Simulation summary

SrBaKO6I (R3); PBEsol (remark: without LO-TO splitting); ω_max(Γ) 665 cm⁻¹
RbNaCdO2 (C2/m); r2SCAN (remark: without LO-TO splitting); ω_max(Γ) 477 cm⁻¹
Mo2NbSi6 (C222); PBEsol (remark: without LO-TO splitting); ω_max(Γ) 425 cm⁻¹
CaCdBa2Se4 (P2/m); PBEsol (remark: without LO-TO splitting); ω_max(Γ) 204 cm⁻¹
Hg3As2I2 (P-1); r2SCAN+D3(BJ) (remark: without LO-TO splitting); ω_max(Γ) 226 cm⁻¹
InAg2Zr (P4mm); HSE06 (remark: without LO-TO splitting); ω_max(Γ) 174 cm⁻¹
GaCl2Br (C2/m), at 1.5 GPa; r2SCAN+D3(BJ) (remark: without LO-TO splitting); ω_max(Γ) 439 cm⁻¹
TaNb2TiN4 (P3m1); PET-MAD-S 1.6 (machine-learned potential) (remark: without LO-TO splitting); ω_max(Γ) 713 cm⁻¹
WMgO4 (I41/a); r2SCAN (remark: without LO-TO splitting); ω_max(Γ) 905 cm⁻¹ [experiment: WMgO4 (wolframite, P2/c): highest zone-centre phonon 916.8 cm⁻¹ (298 K, highest Raman-active mode, Ag; infrared modes not listed, Raman spectroscopy)]
CsGeSbI6 (P312); r2SCAN (remark: without LO-TO splitting); ω_max(Γ) 161 cm⁻¹
HfSeH2 (Pmn21), [100] axis strained uniaxially by +2%; PBEsol (remark: without LO-TO splitting); ω_max(Γ) 1350 cm⁻¹
HgPb3Se3Te (R3m); MACE-MPA-0 (machine-learned potential) (remark: without LO-TO splitting); ω_max(Γ) 147 cm⁻¹
Al3B2As5 (Imm2); r2SCAN (remark: without LO-TO splitting); ω_max(Γ) 599 cm⁻¹
BiLaCs2Se4 (P2/m); PBEsol (remark: without LO-TO splitting); ω_max(Γ) 160 cm⁻¹
IrW3 (Pm-3n); LDA (remark: without LO-TO splitting); ω_max(Γ) 261 cm⁻¹
Au3Nb (P4/mmm); PBEsol (remark: without LO-TO splitting); ω_max(Γ) 206 cm⁻¹
GaIn5As6 (P3m1); r2SCAN (remark: without LO-TO splitting); ω_max(Γ) 248 cm⁻¹
ScMg4Sr (F-43m); HSE06 (remark: without LO-TO splitting); ω_max(Γ) 318 cm⁻¹
SnCuNi2 (I4/mmm), (001) biaxial strain, ε = +2%; PET-MAD-S 1.6 (machine-learned potential) (remark: without LO-TO splitting); ω_max(Γ) 236 cm⁻¹
ZrHf3C2S2 (P3m1); MACE-MPA-0 (machine-learned potential) (remark: without LO-TO splitting); ω_max(Γ) 471 cm⁻¹
NiRu (P4/mmm); HSE06 (remark: without LO-TO splitting); ω_max(Γ) 235 cm⁻¹
SnRe3Ge2 (P6/mmm); PBEsol (remark: without LO-TO splitting); ω_max(Γ) 261 cm⁻¹
B2AsN (P-4m2), at 8 GPa; r2SCAN (remark: without LO-TO splitting); ω_max(Γ) 887 cm⁻¹
PdZr2Sb3 (P-4m2), (001) biaxial strain, ε = +1.5%; PBEsol (remark: without LO-TO splitting); ω_max(Γ) 193 cm⁻¹